First-principles data

Within PET-OMat-S (machine-learned potential), FeCoSi4 (R-3m) is found to have an E_f of -0.35 eV/atom.